DFT results

1. CsKAg4Cl4IBr (space group Pm), neutral H interstitial, 24-atom cell, from the pure elements: PBEsol formation energy 1.0 eV